DFT results

monoclinic P21/c Hf0.5Zr0.5O2 with 6.25% cation-site Er doping and 1.56% of O sites vacant for charge compensation (on a (001) polar-phase template at -2% epitaxial strain, in its own energetically favored orientation, one Hf15Zr15Er2O63 quasirandom configuration) was studied in r²SCAN+rVV10, where its average Bader charge per Er atom equals 2.20 e, its average Bader charge per Hf atom equals 2.71 e, its average Bader charge per Zr atom equals 2.67 e and its average Bader charge per O atom equals -1.35 e.